Relaxed structures from a DFT study of an ordered monolayer of the phosphonic acid C6H7O3P (R-PO(OH)2 → RPO3H* + ½ H2, R = phenyl) on bare NiAl(110)

They can include metastable forms, forms that only their symmetry keeps from distorting, and reference structures, such as a clean host or a free molecule. Many lattices were held, and may come from another functional. Learned potentials proposed many of the starting structures, and made any amorphous part.

A slab (16 Al, 12 C, 12 H, 16 Ni, 6 O and 2 P atoms), relaxed in rev-vdW-DF2 with the first 16 atoms held:
64
Lattice="5.7149 0 0 0 8.0821 0 0 0 36" pbc="T T F"
Al 1.429 0 1
Al 4.286 0 1
Ni 0 2.021 1
Ni 2.857 2.021 1
Al 1.429 4.041 1
Al 4.286 4.041 1
Ni 0 6.062 1
Ni 2.857 6.062 1
Ni 0 0 3.021
Ni 2.857 0 3.021
Al 1.429 2.021 3.021
Al 4.286 2.021 3.021
Ni 0 4.041 3.021
Ni 2.857 4.041 3.021
Al 1.429 6.062 3.021
Al 4.286 6.062 3.021
Al 1.427 -0.001 5.027
Ni 2.858 2.019 5.042
Al 1.431 4.04 5.012
Al 4.284 4.04 5.026
Ni 0 6.06 5.045
Al 4.288 8.081 5.012
Ni 0 2.021 5.104
Ni 2.858 6.062 5.105
Ni 2.873 0.004 6.885
Ni 0.015 4.044 6.884
Ni 2.842 4.026 6.889
Ni 5.699 8.068 6.889
Al 1.446 2.005 7.374
Al 4.268 2.019 7.361
Al 4.303 6.046 7.372
Al 1.41 6.06 7.357
O 4.439 2.07 9.236
O 1.58 6.112 9.232
O 1.275 1.951 9.287
O 4.131 5.994 9.285
H 2.451 0.52 9.908
H 5.314 4.561 9.909
P 5.704 2.367 10.054
P 2.845 6.408 10.051
O 0.025 3.884 10.5
O 2.879 7.925 10.498
H 2.846 3.599 10.575
H 5.698 7.64 10.577
C 5.693 0.071 11.544
C 2.839 4.112 11.541
C 5.691 1.473 11.601
C 2.833 5.514 11.598
H 2.831 2.279 12.669
C 2.827 3.37 12.718
H 5.679 6.32 12.671
C 5.68 7.411 12.721
C 5.677 2.124 12.84
C 2.815 6.165 12.837
H 5.675 3.213 12.88
H 2.809 7.255 12.876
C 5.668 1.373 14.018
C 2.813 4.021 13.956
C 2.807 5.415 14.015
C 5.668 8.061 13.959
H 2.806 3.432 14.878
H 5.659 7.473 14.881
H 5.659 1.884 14.984
H 2.796 5.927 14.981

A slab (16 Al, 12 C, 12 H, 16 Ni, 6 O and 2 P atoms), relaxed in rev-vdW-DF2 with the first 16 atoms held:
64
Lattice="-8.5724 4.0411 0 -2.8575 -4.0411 0 0 0 36" pbc="T T F"
Ni -5.715 -2.02 1
Ni -2.857 -2.02 1
Al -10.001 0 1
Al -7.144 0 1
Al -4.286 0 1
Al -1.429 0 1
Ni -8.572 2.021 1
Ni -5.715 2.021 1
Al -4.286 -2.021 3.021
Al -1.429 -2.021 3.021
Ni -8.572 0 3.021
Ni -5.715 0 3.021
Ni -2.857 0 3.021
Ni 0 0 3.021
Al -7.144 2.021 3.021
Al -4.286 2.021 3.021
Al -10.002 0.002 5.019
Al -7.16 0 5.021
Al -4.281 0.002 5.019
Al -1.416 0.004 5.016
Ni -8.574 2.026 5.047
Ni -5.715 -2.021 5.064
Ni -2.843 -2.02 5.095
Ni -5.732 2.022 5.121
Ni -11.42 -0.003 6.91
Ni -8.602 0.025 6.908
Ni -5.724 0.003 6.87
Ni -2.828 0 6.882
Al -7.121 -2.005 7.327
Al -4.293 -2.014 7.331
Al -9.987 2.03 7.435
Al -7.174 2.028 7.435
O -4.357 1.911 9.184
O -4.214 -1.945 9.257
O -6.903 1.926 9.286
O -1.652 -1.865 9.399
H -0.625 -0.485 9.773
H -5.191 -0.628 9.865
P -5.601 1.57 10.026
P -2.959 -2.344 10.07
O -2.907 -3.902 10.301
O -5.581 0.061 10.475
H -8.567 0.356 10.694
C -8.466 -0.212 11.625
C -5.54 2.429 11.597
C -3.119 -1.723 11.746
H -5.203 -2.337 11.849
H -1.091 -0.999 11.95
C -4.349 -1.926 12.396
C -2.04 -1.183 12.454
C -8.373 0.454 12.846
H -5.321 0.623 12.759
C -5.384 1.71 12.79
H -8.38 1.543 12.871
C -4.486 -1.597 13.742
C -2.18 -0.871 13.808
C -8.249 -0.263 14.039
C -5.326 2.384 14.011
H -5.449 -1.749 14.234
H -1.329 -0.455 14.353
C -3.397 -1.081 14.453
H -5.226 1.813 14.939
H -8.188 0.273 14.99
H -3.504 -0.835 15.513

A slab (16 Al, 12 C, 12 H, 16 Ni, 6 O and 2 P atoms), relaxed in rev-vdW-DF2 with the first 16 atoms held:
64
Lattice="5.7149 0 0 0 8.0821 0 0 0 36" pbc="T T F"
Al 1.429 0 1
Al 4.286 0 1
Ni 0 2.021 1
Ni 2.857 2.021 1
Al 1.429 4.041 1
Al 4.286 4.041 1
Ni 0 6.062 1
Ni 2.857 6.062 1
Ni 0 0 3.021
Ni 2.857 0 3.021
Al 1.429 2.021 3.021
Al 4.286 2.021 3.021
Ni 0 4.041 3.021
Ni 2.857 4.041 3.021
Al 1.429 6.062 3.021
Al 4.286 6.062 3.021
Al 4.28 -0.001 4.935
Al 1.422 4.042 4.934
Ni 0.002 2.018 5.107
Ni 2.859 2.023 5.103
Al 4.294 4.042 5.093
Ni 0.001 6.065 5.11
Ni 2.859 6.059 5.11
Al 1.437 8.081 5.094
Ni 0.193 4.045 6.893
Ni 2.676 4.044 6.87
Ni 3.052 8.079 6.894
Ni 5.532 8.079 6.871
Al 1.435 1.915 7.314
Al 4.292 2.127 7.315
Al 4.294 5.954 7.34
Al 1.437 6.169 7.339
O 1.509 1.302 9.087
O 4.368 2.74 9.089
O 4.359 5.33 9.117
O 1.503 6.794 9.116
H 4.698 0.094 9.186
H 1.84 3.946 9.188
P 1.055 0.016 9.811
P 3.912 4.025 9.812
O 5.204 0.037 10.056
O 2.346 4.003 10.058
H 0.469 5.37 11.018
H 3.326 6.753 11.016
C 1.687 0.002 11.483
C 4.544 4.039 11.485
C 5.685 4.79 11.795
C 2.827 7.333 11.794
H 0.143 1.329 12.235
H 3 2.712 12.237
C 1.035 0.748 12.479
C 3.893 3.293 12.481
C 0.466 4.79 13.101
C 3.322 7.331 13.1
H 1.359 5.372 13.337
H 4.215 6.748 13.336
C 1.525 0.726 13.785
C 4.385 3.313 13.786
C 5.528 4.057 14.095
C 2.668 8.063 14.094
H 1.012 1.3 14.56
H 3.872 2.738 14.562
H 0.197 4.069 15.119
H 3.05 8.049 15.118

A slab (16 Al, 12 C, 12 H, 16 Ni, 6 O and 2 P atoms), relaxed in rev-vdW-DF2 with the first 16 atoms held:
64
Lattice="-8.5724 4.0411 0 -2.8575 -4.0411 0 0 0 36" pbc="T T F"
Ni -5.715 -2.02 1
Ni -2.857 -2.02 1
Al -10.001 0 1
Al -7.144 0 1
Al -4.286 0 1
Al -1.429 0 1
Ni -8.572 2.021 1
Ni -5.715 2.021 1
Al -4.286 -2.021 3.021
Al -1.429 -2.021 3.021
Ni -8.572 0 3.021
Ni -5.715 0 3.021
Ni -2.857 0 3.021
Ni 0 0 3.021
Al -7.144 2.021 3.021
Al -4.286 2.021 3.021
Al -9.993 0.003 5.049
Al -7.125 0.008 4.99
Al -4.295 0 5.049
Al -1.447 -0.005 4.991
Ni -8.565 2.024 5.046
Ni -5.721 -2.022 5.054
Ni -2.878 -2.024 5.11
Ni -5.693 2.028 5.128
Ni -8.471 0.014 6.882
Ni -5.766 -0.012 6.921
Ni -2.834 0.01 6.903
Ni -0.076 0.002 6.867
Al -9.988 2.001 7.315
Al -4.318 -1.989 7.413
Al -7.152 2.073 7.351
Al -4.268 1.971 7.458
O -10.088 1.758 9.219
O -4.057 -2.028 9.277
O -4.558 1.897 9.341
O -7.054 2.421 9.252
H -8.87 0.745 9.77
P -5.724 2.592 10.05
H -8.204 3.437 9.979
P -2.817 -2.459 10.065
O -8.291 0.083 10.261
H -3.058 0.34 10.401
O -2.877 -3.942 10.589
H -5.721 -0.105 11.259
C -2.838 -0.089 11.383
C -2.709 -1.473 11.542
C -5.921 1.999 11.732
C -5.896 0.633 12.048
H -5.612 -2.218 12.336
H -8.994 -0.036 12.501
C -2.673 0.746 12.481
C -9.004 -1.098 12.747
C -2.435 -2.019 12.803
H -2.367 -3.102 12.921
C -6.093 0.23 13.368
H -6.076 -0.829 13.629
C -2.395 0.212 13.74
C -2.284 -1.172 13.902
C -6.355 2.53 14.062
C -6.326 1.171 14.373
H -2.264 0.876 14.599
H -9.384 -0.766 14.843
H -2.078 -1.595 14.889
H -6.483 0.838 15.402

A slab (16 Al, 12 C, 12 H, 16 Ni, 6 O and 2 P atoms), relaxed in rev-vdW-DF2 with the first 16 atoms held:
64
Lattice="-8.5724 4.0411 0 -2.8575 -4.0411 0 0 0 36" pbc="T T F"
Ni -5.715 -2.02 1
Ni -2.857 -2.02 1
Al -10.001 0 1
Al -7.144 0 1
Al -4.286 0 1
Al -1.429 0 1
Ni -8.572 2.021 1
Ni -5.715 2.021 1
Al -4.286 -2.021 3.021
Al -1.429 -2.021 3.021
Ni -8.572 0 3.021
Ni -5.715 0 3.021
Ni -2.857 0 3.021
Ni 0 0 3.021
Al -7.144 2.021 3.021
Al -4.286 2.021 3.021
Ni -2.855 -2.022 5.048
Al -9.995 -0.001 5.013
Al -7.146 0.001 5.029
Al -4.292 -0.001 5.013
Al -1.426 0 5.024
Ni -5.715 2.021 5.047
Ni -5.727 -2.018 5.104
Ni -8.564 2.019 5.106
Ni -11.403 -0.003 6.892
Ni -8.587 -0.011 6.902
Ni -5.711 0.015 6.895
Ni -2.873 0.003 6.885
Al -4.271 -2.029 7.342
Al -1.438 -2.004 7.35
Al -7.175 -1.999 7.421
Al -7.113 1.996 7.447
O -4.472 -1.935 9.237
O -7.009 -1.985 9.312
O -9.824 1.954 9.274
O -7.275 1.974 9.356
H -10.745 0.573 9.644
H -3.467 -0.556 9.741
P -5.722 -2.436 10.017
P -8.566 2.477 10.014
O -2.856 -4.034 10.108
O -2.866 0.05 10.263
H -5.802 0.275 11.083
H -2.222 -2.506 11.748
C -5.546 -1.798 11.681
C -8.694 2.084 11.761
C -5.589 -0.415 11.908
H -6.643 2.692 12.092
C -9.913 1.74 12.36
H -2.372 0.29 12.557
C -7.583 2.385 12.562
C -5.271 -2.677 12.741
C -5.34 0.076 13.189
H -5.323 1.15 13.363
C -10.006 1.678 13.752
C -5.061 -2.176 14.025
C -7.685 2.327 13.95
H -2.386 -2.636 14.211
C -5.087 -0.798 14.248
C -8.897 1.971 14.547
H -6.82 2.576 14.57
H -4.87 -2.869 14.849
H -4.901 -0.399 15.249
H -8.976 1.928 15.637

A slab (20 Al, 12 C, 12 H, 20 Ni, 6 O and 2 P atoms), relaxed in rev-vdW-DF2 with the first 20 atoms held:
72
Lattice="-8.5724 8.0821 0 -2.8575 -4.0411 0 0 0 36" pbc="T T F"
Ni -2.857 -2.02 1
Al -4.286 0 1
Al -1.429 0 1
Ni -8.572 2.021 1
Ni -5.715 2.021 1
Ni -2.858 2.021 1
Al -10.001 4.041 1
Al -7.144 4.041 1
Al -4.286 4.041 1
Ni -8.572 6.062 1
Al -4.286 -2.021 3.021
Al -1.429 -2.021 3.021
Ni -5.715 0 3.021
Ni -2.857 0 3.021
Ni 0 0 3.021
Al -7.144 2.021 3.021
Al -4.286 2.021 3.021
Ni -8.572 4.041 3.021
Ni -5.715 4.041 3.021
Al -7.144 6.062 3.021
Al -4.282 0.002 5.014
Ni -8.556 2.02 5.032
Ni -2.854 2.021 5.035
Al -9.997 4.04 5.013
Al -7.154 4.046 5.017
Ni -8.594 6.066 5.021
Ni -2.861 -2.014 5.141
Al -1.43 0.008 5.057
Ni -5.706 2.016 5.136
Al -4.283 4.034 5.054
Ni -5.664 -0.024 6.919
Ni -2.899 0.028 6.925
Ni -5.763 4.026 6.904
Ni -11.38 4.069 6.913
Ni -8.587 4.053 6.922
Al -7.153 6.067 7.141
Al -7.202 1.993 7.312
Al -9.939 6.113 7.39
Al -4.3 -2.028 7.456
Al -4.275 2.043 7.473
O -7.125 1.929 9.162
O -4.027 -2.139 9.325
O -1.473 -1.928 9.296
O -4.578 2.152 9.385
H -8.884 7.55 9.987
P -2.721 -2.401 10.091
H -6.278 -0.394 10.145
P -5.914 1.784 10.09
H -6.523 4.542 10.133
O -11.175 4.152 10.495
H -3.062 0.373 10.586
O -5.867 0.32 10.7
C -6.449 4.218 11.177
C -6.143 2.88 11.48
C -2.693 -1.495 11.629
C -2.884 -0.106 11.553
H -6.904 6.172 11.964
C -6.667 5.132 12.206
C -2.842 0.663 12.713
H -2.987 1.745 12.651
C -6.063 2.457 12.812
H -2.295 -3.189 12.913
C -2.443 -2.109 12.863
H -5.845 1.412 13.039
C -6.582 4.711 13.537
C -6.282 3.379 13.839
C -2.602 0.051 13.947
C -2.397 -1.329 14.021
H -6.754 5.427 14.345
H -2.567 0.657 14.856
H -6.223 3.053 14.88
H -2.2 -1.804 14.985

A slab (20 Al, 12 C, 12 H, 20 Ni, 6 O and 2 P atoms), relaxed in rev-vdW-DF2 with the first 20 atoms held:
72
Lattice="2.8575 8.0821 0 -5.7149 4.0411 0 0 0 36" pbc="T T F"
Ni -2.857 2.021 1
Ni 0 2.021 1
Al -4.286 4.041 1
Al -1.429 4.041 1
Al 1.429 4.041 1
Ni -2.857 6.062 1
Ni 0 6.062 1
Al -1.429 8.082 1
Al 1.429 8.082 1
Ni -2.858 10.103 1
Ni 0 0 3.021
Al -1.429 2.021 3.021
Ni -2.857 4.041 3.021
Ni 0 4.041 3.021
Al -4.286 6.062 3.021
Al -1.429 6.062 3.021
Al 1.429 6.062 3.021
Ni -2.857 8.082 3.021
Ni 0 8.082 3.021
Al -1.429 10.103 3.021
Al -4.264 4.041 5.031
Al -1.441 4.048 5.035
Al 1.384 4.052 5.001
Ni -0.029 6.079 5.025
Al 1.466 8.076 5.003
Ni -2.831 10.088 5.019
Ni -2.844 2.017 5.108
Ni 0 2.022 5.149
Ni -2.87 6.072 5.087
Al -1.43 8.083 5.05
Ni -5.652 4.01 6.917
Ni -0.054 4.094 6.941
Ni -2.963 8.072 6.854
Ni 0.088 8.095 6.855
Ni -2.846 4.061 6.971
Al 1.433 6.067 7.132
Al -1.436 2.039 7.372
Al -4.28 6.066 7.381
Al -1.414 6.116 7.442
Al -1.445 10.084 7.378
O -1.274 1.701 9.211
O -1.336 6.905 9.164
O -1.465 9.536 9.183
O -4.479 6.183 9.302
H -2.266 11.609 9.825
P -1.656 8.199 9.935
H -3.705 7.443 10.019
P -0.007 1.585 10.057
O -5.409 4.146 10.545
O -3.147 8.152 10.471
H -1.722 3.785 10.594
H 0.455 6.441 10.923
C -0.646 8.24 11.411
C -1.152 3.591 11.508
C -0.251 2.515 11.557
C 0.293 7.232 11.659
H -1.561 10.067 12.145
C -0.843 9.267 12.35
C -1.307 4.411 12.625
H -1.99 5.263 12.581
C 0.486 2.26 12.721
H -4.536 5.457 12.754
C 1.02 7.241 12.852
H 1.751 6.451 13.039
C -0.117 9.266 13.538
C 0.319 3.082 13.835
C -0.573 4.157 13.786
C 0.811 8.251 13.791
H -0.264 10.069 14.266
H 0.89 2.886 14.745
H -0.689 4.809 14.655
H 1.382 8.257 14.723

A slab (20 Al, 12 C, 12 H, 20 Ni, 6 O and 2 P atoms), relaxed in rev-vdW-DF2 with the first 20 atoms held:
72
Lattice="-8.5724 8.0821 0 -2.8575 -4.0411 0 0 0 36" pbc="T T F"
Ni -2.857 -2.02 1
Al -4.286 0 1
Al -1.429 0 1
Ni -8.572 2.021 1
Ni -5.715 2.021 1
Ni -2.858 2.021 1
Al -10.001 4.041 1
Al -7.144 4.041 1
Al -4.286 4.041 1
Ni -8.572 6.062 1
Al -4.286 -2.021 3.021
Al -1.429 -2.021 3.021
Ni -5.715 0 3.021
Ni -2.857 0 3.021
Ni 0 0 3.021
Al -7.144 2.021 3.021
Al -4.286 2.021 3.021
Ni -8.572 4.041 3.021
Ni -5.715 4.041 3.021
Al -7.144 6.062 3.021
Al -4.337 -0.015 4.968
Ni -5.75 2.016 5.035
Ni -2.86 1.98 5.047
Al -4.282 4.027 5.027
Al -9.956 4.063 4.979
Al -7.141 4.061 5.047
Ni -2.851 -2.025 5.147
Al -1.424 -0.011 5.132
Ni -8.562 2.033 5.141
Ni -8.545 6.1 5.056
Ni -3.104 -0.062 6.881
Ni -11.191 4.062 6.901
Ni -8.58 4.102 6.94
Ni -5.69 4.066 6.91
Ni -5.706 -0.035 6.953
Al -4.321 2.04 7.138
Al -4.358 -2.144 7.321
Al -7.086 2.046 7.348
Al -1.38 -1.918 7.414
Al -7.114 6.05 7.493
O -1.48 1.293 9.082
O -1.538 -1.285 9.186
O -7.158 2.049 9.204
H -4.051 0.028 9.294
O -6.86 5.96 9.392
P -1.947 0.045 9.856
O -3.512 0.097 10.137
P -8.377 2.224 10.115
H -4.332 3.695 10.247
H -7.94 4.387 10.184
O -8.381 3.687 10.734
H -10.726 4.698 10.709
C -4.799 3.883 11.22
C -1.253 0.156 11.498
C -8.26 1.082 11.481
C -2.751 -3.557 11.607
H -4.357 1.917 11.973
C -4.813 2.885 12.193
H -3.081 -0.315 12.558
C -2.027 -0.045 12.649
C -6.008 5.367 12.722
H -9.338 2.291 12.921
C -10.742 4.653 12.868
H -9.683 4.914 12.945
C -5.424 3.124 13.427
C -6.012 4.365 13.692
C -1.44 0.1 13.907
C -2.944 -3.612 14.017
H -5.446 2.337 14.185
H -6.488 4.549 14.659
H -2.046 -0.044 14.805
H -2.491 -3.49 15.004
